Crystal; Symmetry; Case; Theory; Remark; Result
Si-substituted Pca2₁ HfO2, 6.25% of cation sites; -; (001)-oriented film at -2% biaxial strain, single Hf30Si2O64 special quasirandom structure; LDA; not checked against measurements; "mean static permittivity (at fixed strain) 21.5; static permittivity normal to the film (at fixed strain) 23.9; mean optical permittivity 5.10; static permittivity along the long axis a (at fixed strain) 18.1; static permittivity along b (at fixed strain) 22.4; static permittivity along the polar axis c (at fixed strain) 23.9"
gas-phase reaction Si(nPr)F3 → SiHF3 + propene; -; -; PBE0-D3(BJ); -; "magnitude of the transition state's imaginary frequency 547 cm-1; C-H distance in the transition state (breaking bond) 1.842 Å; Si-C distance in the transition state (breaking bond) 2.079 Å; Si-H distance in the transition state (forming bond) 1.565 Å"
one Cs atom on free-standing monolayer 1H-MoS2 with two neighbouring empty S columns; -; -; HSE06+rVV10 on r²SCAN+rVV10 geometries; the same calculation in r2SCAN+rVV10 missed its lab check; "binding energy (at its deepest site, against the free atom, positive if bound) 3.70 eV; energy relative to the free atom (at the transition state for passing through) 1.13 eV; energy relative to an adatom on the pristine sheet (at its deepest site) -1.52 eV; energy relative to an adatom on the pristine sheet (at the transition state for passing through) 3.31 eV"
amorphous In-Ga-Zn-O (In:Ga:Zn = 1:3:2); -; "13 O atoms (those within 4 Å of the defect) at an O vacancy holding one H (charge -1; as H on metal; the missing O was bonded to 2 In, 1 Ga and 1 Zn; nearest metals In at 2.0 Å, In at 2.2 Å, Ga at 2.2 Å, Zn at 2.3 Å and Ga at 3.5 Å)"; r²SCAN; "not checked against measurements; a learned potential made the glass; metals trap two of the electrons, and in HSE06 such forms are almost never as stable as charge +1; without the cell's charged background, about 0.2 eV higher per unit of positive charge"; mean initial-state O 1s binding-energy shift (relative to the same atoms without the defect) 0.01 eV
the gas-phase ligand exchange AlCl3 + Al(C2H5)3 → Al(C2H5)Cl2 + Al(C2H5)2Cl; -; -; PW6B95-D3(BJ)//ωB97X-D3(BJ); not checked against measurements; reaction enthalpy at 298 K -40.0 kJ/mol
w-aluminium nitride; -; Ge dopant on a N site (GeN), lowest formation energy configuration for each q; HSE06; not checked against measurements; "relaxation volume (charge +1, Fermi level at the valence band top) 17.1 Å³; relaxation volume (charge +1, Fermi level at the conduction band bottom) 24.1 Å³; slope of the formation energy with tensile biaxial strain in the (001) plane (charge +1, Fermi level at the valence band top) -290 meV/%; slope of the formation energy with tensile strain under uniaxial stress along [100] (charge +1, Fermi level at the valence band top, minimum over orientations) -127 meV/%; slope of the formation energy with tensile strain under uniaxial stress along [100] (charge +1, Fermi level at the valence band top, maximum over orientations) -54 meV/%"
the gas-phase dissociative electron attachment e⁻ + CH2FCH2F → CH2FCHF + H⁻; -; parent molecule: 1,2-difluoroethane; PBE0-D3(BJ)//ωB97X-D3(BJ); not checked against measurements; thermochemical threshold energy at 0 K 3.43 eV
SiHCl3 + HI → SiCl3I + H2 (gas-phase protonolysis); -; -; PBE0-D3(BJ)//ωB97X-D3(BJ); the same calculation in ωB97M-V missed its lab check on activation energies; activation enthalpy at 298 K (from separated reactants, singlet path) 161.9 kJ/mol
Pca2₁ ZrO2 with La on 6.25% and Nb on 6.25% of the cation sites; -; (001) film, -2% biaxial strain, Zr28La2Nb2O64 SQS cell, single domain, axis 1 = long axis, axis 3 ∥ P (fluorite reference); r²SCAN; not checked against measurements; piezoelectric constant d33,f of a clamped film (along its normal) -2.80 pm/V
amorphous Ga-Zn mixed oxide with a molar Ga-to-Zn ratio of 2:1; -; "Ga atom (neighbours O at 1.87, 1.88 and 1.88 Å; H at 1.66 Å; nearest metal Zn at 2.90 Å; 1.66 Å from the defect) at an O vacancy holding one H (charge 0; as H on metal; the missing O was bonded to 2 Ga and 1 Zn; nearest metals Ga at 1.7 Å, Ga at 2.1 Å, Zn at 2.2 Å, Ga at 3.1 Å and Ga at 3.3 Å)"; HSE06 on r²SCAN geometries; "a learned potential made the glass; it may ionize in a larger cell; this form is never the stable one in HSE06"; "net s spin on the atom (in its PAW sphere) -0.003 electrons; net p spin on the atom (in its PAW sphere) 0.000 electrons; net d spin on the atom (in its PAW sphere) 0.004 electrons"
an O vacancy near the interface of Si4O5N2 on Si(001); -; 0.3 Å into the amorphous Si4O5N2 from interface 1, total charge 0, reaction: Si-Si + H2O → Si-OH + H-Si; r²SCAN; "one path at one site in one model; an end point may not be fully relaxed; the path dips below its end; not checked against measurements"; energy of the final state relative to the neutral site alone and H2O in the gas 0.66 eV
amorphous Ga-Zn oxide (Ga:Zn = 1:1); -; "Zn atom (neighbours O at 1.94, 1.94, 1.98 and 2.15 Å; H at 1.87 Å; nearest metal Ga at 2.98 Å; 1.87 Å from the defect) at interstitial H (charge 0; as H on metal; nearest metals Zn at 1.8 Å, Zn at 1.9 Å, Zn at 3.0 Å, Ga at 3.2 Å and Zn at 3.3 Å)"; LAK on r²SCAN geometries; "a learned potential made the glass; the structure isn't a minimum in HSE06; the isotropic part lacks core polarization; this form is never the stable one in HSE06"; "isotropic ⁶⁷Zn hyperfine coupling -45.8 MHz; principal ⁶⁷Zn hyperfine value (smallest in size) -31.3 MHz; principal ⁶⁷Zn hyperfine value (middle in size) -44.6 MHz; principal ⁶⁷Zn hyperfine value (largest in size) -61.6 MHz"
InGaZnO4 in the amorphous phase; -; "In atom (bonded to 5 O; 3.50 Å from the defect) at an O vacancy holding two H (charge 0; as two H on metals; the missing O was bonded to 1 In, 1 Ga and 1 Zn; nearest metals Ga at 1.8 Å, Zn at 2.2 Å, In at 2.3 Å, Zn at 2.8 Å and Ga at 3.6 Å)"; r²SCAN; "such values missed their lab check, which had only other elements; a learned potential made the glass; includes a lasting rearrangement of the glass"; "quadrupole coupling C_Q of ¹¹⁵In 215 MHz; field-gradient asymmetry η 0.63"
otherwise H-terminated Si(111); -; reaction SiH3CH3(g) → SiH2CH3* + H* (dissociative adsorption) at two neighbouring top atoms (bare Si and bare Si), 1.15 nm² slab cell; transition-state theory on rev-vdW-DF2//r²SCAN+rVV10; r2SCAN+rVV10 missed its lab check on barriers; "log10 of the rate constant of crossing the barrier in s⁻¹ (from the adsorbed state, 800 °C) 11.3; log10 of the rate constant of crossing the barrier in s⁻¹ (from the adsorbed state, 1000 °C) 11.3"
gaseous AsS2; -; name: arsenic disulfide; CCSD(T)//ωB97X-D3(BJ); not checked against measurements; "vertical ionization energy 9.33 eV; adiabatic ionization energy (the cation is rearranged) 7.92 eV; vertical electron affinity 2.94 eV; adiabatic electron affinity 3.31 eV; anion vertical detachment energy 3.48 eV"
amorphous In-Ga-Zn oxide (In:Ga:Zn = 2:1:2); -; "In atom (neighbours O at 2.06, 2.07, 2.13 and 2.13 Å; nearest metal Zn at 3.14 Å; 1.91 Å from the defect) at an O vacancy (charge +1; the missing O was bonded to 1 In, 1 Ga and 1 Zn; nearest metals Zn at 1.8 Å, In at 1.9 Å, Ga at 2.4 Å, Zn at 3.0 Å and In at 3.3 Å)"; r²SCAN; "a learned potential made the glass; this form is never the stable one in HSE06"; "net s spin on the atom (in its PAW sphere) 0.030 electrons; net p spin on the atom (in its PAW sphere) 0.030 electrons; net d spin on the atom (in its PAW sphere) 0.017 electrons"
gas-phase dissociative ionization e⁻ + GaH2(OtBu) → GaH2 + OtBu⁺ (rearranged) + 2 e⁻; -; -; r²SCAN-D4//ωB97X-D3(BJ); not checked against measurements; thermochemical threshold energy at 0 K 9.80 eV
hydroxylated monoclinic-phase HfO2 (-111), OH site density 2.3 per nm² terminal plus 2.3 per nm² bridging; -; "reaction (O)2HfCl2* + H2O → (O)2HfCl(OH)* + HCl (co-reactant's ligand exchange; following O-H* + HfCl4 → O-HfCl3* + HCl and then O-H* + O-HfCl3* → (O)2HfCl2* + HCl; the grafted Hf is bonded to two O of the surface), 1.31 nm² slab cell"; r²SCAN+rVV10; "this method missed its lab check on barriers; a higher saddle may lie on the way; the products lie above the transition state; the reference surface relaxed to a lower form; the saddle covers only part of the step"; "activation barrier (from the adsorbed state) 1.46 eV; transition-state energy (relative to the separated reactants) -0.13 eV; overall barrier (largest rise from any state to a later one, desorption included) 2.04 eV"
O vacancy with 2 added H atoms near the amorphous Al2O3/amorphous InGaZn4O7 interface; -; at a depth of 2.2 Å in amorphous InGaZn4O7 from interface 1; HISS; "one site in one model; a lower structure may be missing; the passivant doesn't stay bonded at the defect; includes a wider rearrangement of the stack; not checked against measurements"; passivation reaction energy (negative if exothermic) exchanging atoms with H2 molecules (Fermi level at mid-gap of amorphous InGaZn4O7) -2.76 eV
HfZrO4; P21; B on Hf's site, an ordered alloy; r²SCAN; -; "distance from the B atom to its nearest neighbour, O (charge +3) 1.41 Å; displacement of the B atom from the lattice site (charge +3) 1.12 Å; distance from the B atom to its nearest neighbour, O (charge +2) 1.44 Å; displacement of the B atom from the lattice site (charge +2) 1.10 Å"
Al3Nb (niobium trialuminide); I4/mmm; Cu dopant on an Al site (CuAl), Al 2b site, D0_22 structure; RPBE + defect scattering theory; "not checked against measurements; only the initial slope, as a whole at.% may add far less; may not be converged with the cell's size"; residual resistivity in the dilute limit (averaged over directions) 81.9 μΩ cm per at.%
the aqueous cleavage of the In-O bond of In(OH)2(H2O)-OSi(OH)3 (a cluster model of a silicate of In) by OH⁻; -; 3 further explicit waters, etchant at 1 mol/L, hydrolysis; LC-ωPBE-D3(BJ)/SMD//B3LYP-D4; "this method missed its lab check; the change with temperature is unreliable; the metal has fewer neighbors than in many solids, so may react far more easily than its film; the metal may hold too few waters; ωB97M-V's barriers on metals are below measured ones; forms with a further bridge, which can be much lower, were left out"; log10 of the Eyring rate per bond in s⁻¹ (80 °C, 1 mol/L of etchant) 9.8
substitutional Ru at the Mo site 1.5 Å below the Si-terminated Mo3Si(110) surface; -; -; rev-vdW-DF2; -; "height of Ru above the clean surface's top atoms -1.61 Å; displacement of Ru from the lattice site 0.08 Å; distance from Ru to the nearest Mo 2.46 Å; distance from Ru to the nearest Si 2.66 Å; Bader charge of Ru -0.57 e; largest displacement of a host atom 0.05 Å"
wurtzite AlN with Ge on 18.8% of the cation sites and compensating vacancies on 6.25% of the cation sites; -; stress-free, one quasi-random Al36Ge9N48 cell; r²SCAN; -; longitudinal sound speed along c at open circuit 9.80 km/s
e + Te(SiH3) → SiH3+ + Te- + e (ion-pair production, gas phase); -; -; B2GP-PLYP-D3(BJ)//ωB97X-D3(BJ); not checked against measurements; thermochemical threshold energy at 0 K 8.82 eV
separation of gas-phase Rh(CO) into neutral Rh and CO fragments; -; -; B2GP-PLYP-D3(BJ)//ωB97X-D3(BJ); "not checked against measurements; a ground state's spin is unsure; an atom's spin-orbit lowering may be too small"; bond dissociation energy at 0 K 2.34 eV
gas-phase dissociative ionization e⁻ + SnMe3(SiCl3) → SnMe3⁺ + SiCl3 + 2 e⁻; -; -; ωB97M-V//ωB97X-D3(BJ); not checked against measurements; thermochemical threshold energy at 0 K 9.35 eV
gaseous InH3(SMe2); -; name: (dimethyl sulfide)trihydridoindium; binary-encounter-Bethe (BEB) theory on Hartree-Fock orbitals with an ωB97M-V threshold; not checked against measurements; "total electron-impact ionization cross section at 70 eV 14.6 Å²; total electron-impact ionization cross section at 100 eV 14.0 Å²; total electron-impact ionization cross section at 200 eV 11.1 Å²; total electron-impact ionization cross section at 500 eV 6.52 Å²; total electron-impact ionization cross section at 1000 eV 3.98 Å²"
amorphous Ta2O5 with 4.7 OH per nm²; -; "O atom (in Cl2HHfO; bonded to H and Hf; accepting an H bond from O) of the adsorbed product of the step O-HfCl3* + H2O → O-HfCl2(OH)* + HCl (earlier: HfCl4 binds at O-H and loses Cl as HCl), coverage 0.79 per nm²"; HSE06 ΔSCF on r²SCAN+rVV10 geometries; "not checked against measurements; one small patch, and a learned potential made the glass; the surface is metastable, as it has a lower form; the product may have lower forms"; core-level O 1s binding-energy shift (relative to O bonded to 2 H in gaseous H2O) -3.75 eV
amorphous WO3 with 4.1 OH/nm² (model of the native oxide on W); -; "reaction [C2H3O2]* + Ru(tmm)(CO)3 → [C2H3O2]Ru(tmm)(CO)2* + CO (Ru(tmm)(CO)3 = tricarbonyl(trimethylenemethane)ruthenium) at a full inhibitor layer of acetic acid (bound by AcOH + OH* → C2H3O2* + H2O; 3.4 per nm²), 1.46 nm² slab cell, gas phase at 10 Pa"; transition-state theory on optB88-vdW//r²SCAN+rVV10; "not checked against measurements; an unconfirmed saddle; one patch of a glass that a learned potential made; with estimated vibrations"; log10 of the rate constant of the reaction from the adsorbed state in s⁻¹ (250 °C) -4.7
amorphous In-Ga mixed oxide with a molar In-to-Ga ratio of 1:1; -; "In atom (neighbours O at 2.09, 2.21, 2.25, 2.33 and 2.35 Å; nearest metal Ga at 3.15 Å; 2.07 Å from the defect) with the most spin in its sphere at an O vacancy (charge +1; the missing O was bonded to 3 In; nearest metals In at 2.0 Å, In at 2.1 Å, In at 2.5 Å, Ga at 3.4 Å and In at 3.4 Å)"; r²SCAN; "not checked against measurements; a learned potential made the glass; this method's Ga and In couplings were 30 to 70% too small in two measured radicals; the isotropic part lacks core polarization; this form is never the stable one in HSE06"; "isotropic ¹¹⁵In hyperfine coupling 3961 MHz; principal ¹¹⁵In hyperfine value (smallest in size) 3875 MHz; principal ¹¹⁵In hyperfine value (middle in size) 3877 MHz; principal ¹¹⁵In hyperfine value (largest in size) 4130 MHz"
atomic hydrogen adsorbate on unpassivated ZrN(100); -; adsorbate surface density 0.73 × 10¹⁸ m⁻²; RPBE; the program warned about an electronic state; shortest bond from adsorbate H to surface Zr 1.95 Å